Simulation summary

Neutral antisite Ta on the W sublattice (TaW) (next to 3 Se and 3 Te) in TaW3Se5Te3 (Pm, no. 6) (24-site supercell, all Δμ = 0 relative to the elemental phases) was studied in BEEF-vdW (remark: doubtful: it includes the strain energy of another functional's geometry), where its defect formation enthalpy ΔHf equals -0.71 eV.
the Ca5Ga (110) surface (P4/mmm, no. 123) (thickness t = 5.3 Å) was studied in vdW-DF3-opt2 (remark: doubtful: it includes the strain energy of another functional's geometry), where its E_surf equals 0.58 J/m2.
Within DFT (LDA), the AgInBi (001) surface (Immm, no. 71) (thickness t = 17.6 Å) is found to have an E_vac − EF of 4.62 eV.
A Se atom occupying a S lattice site (SeS) (site 2 of 3) in Cd3Zn4S3Te4 (R3m, no. 160) (substitution level 1/9) was studied in WC (remark: doubtful: it includes the strain energy of another functional's geometry), where its substitutional energy equals 0.17 eV.